We ran r²SCAN+SOC on Cs2NbCl4I2 in I4/mmm, no. 139 and found that its density of states within about 0.2 eV of the Fermi energy is 1.017 states/eV per atom.

We ran HSE on UPSe in P4/nmm, no. 129 (+2.4% [001] uniaxial strain, lateral dimensions fixed) and found that its density of states within about 0.2 eV of the Fermi energy is 0.331 states/eV per atom, its DOS spin polarization near EF is 65.76 %, its largest local spin magnetic moment μ_spin is 2.390 μB, its total energy per atom referenced to zero strain is 26.65 meV per atom and its σ_uniaxial (tensile > 0) is -0.914 GPa. Experiment gives unstrained UPSe (ZrSiS type, P4/nmm) an ordered moment of 1.4 μB (for U).

When FeCo2Ga3 in P4/mmm, no. 123 (biaxial ε∥ = +3%, (001) plane) is calculated with WC, the density of states within about 0.2 eV of the Fermi energy is 0.698 states/eV per atom, the DOS spin polarization near EF is -33.51 % and the largest local spin magnetic moment μ_spin is 0.283 μB.

We ran HSEsol+SOC on Ni3P2 in P-4m2 (on the lattice of Rh3P2) and found that its density of states within about 0.2 eV of the Fermi energy is 0.456 states/eV per atom.

When WNi2Si3 in R3m is calculated with HSE, the density of states within about 0.2 eV of the Fermi energy is 0.316 states/eV per atom.

When Pd5Cu in P4/mmm is calculated with GGA-PBEsol, the density of states within about 0.2 eV of the Fermi energy is 1.774 states/eV per atom, the modulus of rigidity (Hill average) is 54.32 GPa, the VRH-averaged elastic modulus E is 149.4 GPa, the c11 is 288.9 GPa, the c12 is 129.7 GPa and the c13 is 182.1 GPa.

We ran rVV10 on TaW2S2Se4 in P3m1, no. 156 (at 1 gigapascals) and found that its density of states within about 0.2 eV of the Fermi energy is 0.342 states/eV per atom.

When HfNbS3Te in P3m1, no. 156 (+0.75% [1-100] uniaxial strain) is calculated with revTPSS (remark: doubtful), the density of states within about 0.2 eV of the Fermi energy is 0.547 states/eV per atom.

We ran PBEsol+U+SOC on LuRu2BP in Cmcm, no. 63 and found that its density of states within about 0.2 eV of the Fermi energy is 0.448 states/eV per atom.

When Rh3Pt4 in Immm (+1.2% uniaxial strain along [001]) is calculated with GGA-PBEsol, the density of states within about 0.2 eV of the Fermi energy is 1.758 states/eV per atom, the total energy per atom referenced to zero strain is 1.892 meV per atom and the σ_uniaxial (tensile > 0) is 3.355 GPa.

We ran SG4 on Ta4IrCu3 in Pmmm (+2.25% uniaxial strain along [010]) and found that its density of states within about 0.2 eV of the Fermi energy is 0.733 states/eV per atom, its total energy per atom referenced to zero strain is 2.355 meV per atom and its σ_uniaxial (tensile > 0) is 2.553 GPa.

When ThSi2-type YSi2 in I41/amd (+2.4% biaxial strain in the (001) plane) is calculated with r²SCAN, the density of states within about 0.2 eV of the Fermi energy is 0.444 states/eV per atom, the total energy per atom referenced to zero strain is 3.134 meV per atom and the mean in-plane stress (negative in compression) is 0.180 GPa.

When niobium monosulfide (NbS) in P63/mmc, no. 194 (wurtzite starting geometry) is calculated with r²SCAN (remark: doubtful), the density of states within about 0.2 eV of the Fermi energy is 1.060 states/eV per atom.

We ran r²SCAN on Fe3Co2 in P-3m1, no. 164 (biaxial ε∥ = -3%, (0001) plane) and found that its density of states within about 0.2 eV of the Fermi energy is 0.303 states/eV per atom, its DOS spin polarization near EF is -45.03 % and its largest local spin magnetic moment μ_spin is 2.978 μB.

We ran GGA-PBEsol on Co2HfSi2 in I4/mmm, no. 139 and found that its density of states within about 0.2 eV of the Fermi energy is 0.506 states/eV per atom.

We ran mTASK on SnReS4 in P3m1, no. 156 and found that its density of states within about 0.2 eV of the Fermi energy is 0.241 states/eV per atom.

When VPb in P213, no. 198 is calculated with r²SCAN, the density of states within about 0.2 eV of the Fermi energy is 0.740 states/eV per atom.

We ran N12 on AgHgAl2O4 in P-6m2, no. 187 (in the AgAuAl2O4 lattice) and found that its density of states within about 0.2 eV of the Fermi energy is 0.346 states/eV per atom.

We ran HSE on Re3Ge in I4/mmm, no. 139 and found that its density of states within about 0.2 eV of the Fermi energy is 0.885 states/eV per atom and its avg. Fermi velocity vF is 4.841 10⁵ m/s.

When Ca2YSe3 in P-3m1, no. 164 (in the Ca2YS3 lattice) is calculated with GGA-PBEsol, the density of states within about 0.2 eV of the Fermi energy is 0.201 states/eV per atom, the modulus of rigidity (Hill average) is 51.95 GPa, the VRH-averaged elastic modulus E is 133.1 GPa, the c11 is 168.8 GPa, the c12 is 54.26 GPa and the c13 is 81.46 GPa.

We ran rMGGAC on MgIrSn2 in Cmcm, no. 63 and found that its density of states within about 0.2 eV of the Fermi energy is 0.261 states/eV per atom.

When Hf3Pt in Pm-3n, no. 223 is calculated with sX-LDA, the density of states within about 0.2 eV of the Fermi energy is 0.835 states/eV per atom.

We ran HSE on Nb3Mo3PbGe in R3, no. 146 (+2% [0001] uniaxial strain) and found that its density of states within about 0.2 eV of the Fermi energy is 0.327 states/eV per atom, its total energy per atom referenced to zero strain is 4.708 meV per atom and its σ_uniaxial (tensile > 0) is 4.492 GPa.

When Ni5AuIn2 in I4/mmm, no. 139 is calculated with optB88-vdW, the density of states within about 0.2 eV of the Fermi energy is 0.942 states/eV per atom and the largest local spin magnetic moment μ_spin is 0.122 μB.